First-principles data

Within HSE06, Zn substituting for Au in V2MoAu in P4/mmm (1 in 8) is found to have a substitution energy of -0.12 eV. Molybdenum substituting for vanadium (Mo_V) in rutile VO2 (1 of 8 replaced) was studied in PBEsol, where its substitution energy equals 1.50 eV. Within MACE-MPA-0 (machine-learned potential), antimony substituting for molybdenum (Sb_Mo) in hexagonal MoTiS2Te2 in P-6m2, #187 (1 of 4 replaced) (remark: doubtful: it includes the strain energy of another functional's geometry) is found to have a substitution energy of 3.01 eV. Antimony substituting for bismuth (Sb_Bi) in cubic Bi4Si3O12 in I-43d, #220 (1 of 8 replaced) was studied in PBEsol, where its substitution energy equals 0.05 eV.